- VCo (Pm-3m), on the lattice of VRu: HSEsol computed band-gap energy 0.00 eV
- CsRbS (P42/mmc): HSE06 computed band-gap energy 2.69 eV
- wurtzite SiC, -1.5% strain applied along the [0001] axis: AM05 computed band-gap energy 2.19 eV [experiment: unstrained SiC (2H, P63mc): band gap 3.3 eV]
- ordered Si0.5Ge0.125Sn0.375 (Pmm2), external pressure of 2 GPa: HISS wavenumber of the lowest-lying optical phonon at the Brillouin zone centre (negative if imaginary) 73.36 1/cm